Calculated properties

(110) tetragonal MgHfZrPd surface (P4mm, no. 99), slab thickness = 6.9 Å
functional: r2SCAN+SOC
work function: 3.8 eV

WGe2 (I4/mmm), Ag substituting for W, 1 in 9
functional: DFT (r2SCAN)
lattice constant a: 3.345 Å
lattice constant c: 8.249 Å
mean distance from the doped site to its 10 nearest neighbours: 2.786 Å
change in volume per atom: 2.124 %

monoclinic TeSe2 (C2, no. 5)
functional: DD-RSH-CAM
theoretical widest gap near the Fermi level: 1.052 eV
theoretical gap between filled and empty levels: 1.052 eV

Nb4N5 (I4/m), (110) surface, 14.5 Å film
functional: DFT (r2SCAN)
mean distance to the nearest neighbour: 2.067 Å
distance between the film's outermost nuclei: 14.01 Å
shortest distance between two atoms: 1.983 Å

orthorhombic lanthanum cobaltate (LaCoO3) (Pnma, no. 62), (100) facet, slab thickness = 8.0 Å
functional: hybrid DFT (HSE06)
remark: doubtful: it includes the strain energy of another functional's geometry
surface energy: 1.1 J/m²

TiNiAl2 (Cmcm), (001) surface, 15.6 Å film
functional: hybrid DFT (HSE06)
density of states within about 0.2 eV of the Fermi level: 0.368 states/eV per atom

rhombohedral KErTe2 (R-3m, no. 166)
functional: DFT (r2SCAN)
net magnetic moment: 0.7 μB per atom

hexagonal LuPtSn (P-62m, no. 189)
functional: PET-OMat-S (machine-learned potential)
volume: 21 Å³ per atom

(001) tetragonal FePt2 surface (I4/mmm, no. 139), slab thickness = 5.7 Å
functional: DFT (LDA)
density of states within about 0.2 eV of the Fermi level: 0.841 states/eV per atom
spin polarisation near the Fermi level: -22.76 %
largest spin moment on one atom: 3.029 μB

tetragonal NpOI (P4/nmm, no. 129), ultrathin sheet, 2-layer slab
functional: rVV10+SOC
remark: doubtful
work function: 3.8 eV

chalcopyrite magnesium silicon arsenide (I-42d, no. 122), Mn_Mg center, 1 of 10 replaced
functional: DFT (r2SCAN)
lattice constant a: 5.902 Å
lattice constant c: 10.71 Å
mean distance from the doped site to its 4 nearest neighbours: 2.562 Å
change in volume per atom: -0.361 %

Mn2FeB2 (P4/mbm), S substituting for B, 25% S
functional: hybrid DFT (HSE06)
density of states within about 0.4 eV of the Fermi level: 0.242 states/eV per atom
spin polarisation near the Fermi level: -19.99 %
net spin moment of the cell: 18.57 μB
largest spin moment on one atom: 3.656 μB

(001) triclinic Ni2SeTe2 surface (P-1, no. 2), slab thickness = 5.0 Å
functional: r2SCAN+rVV10
density of states within about 0.2 eV of the Fermi level: 0.874 states/eV per atom

TiTaW (P3m1), (11-20) surface, 4.5 Å film
functional: hybrid DFT (HSE06)
density of states within about 0.2 eV of the Fermi level: 1.142 states/eV per atom

rhombohedral CoNi2CuAl4 (R-3m, no. 166), Pd_Ni center, 1 of 8 replaced
functional: DFT-PBEsol
substitution energy: -0.3 eV

In3Al2AsSb4 (I-4m2)
functional: DFT (r2SCAN)
mean electron effective mass: 0.04 electron masses